DFT results

ScRhNiIn in Imm2 / r2SCAN meta-GGA / volume per atom: 15.8 Å³/atom
RbHgGaF6 in P312, no. 149 / SevenNet-0 (machine-learned potential) / lowest zone-centre optic mode frequency (negative when imaginary): 41.00 cm⁻¹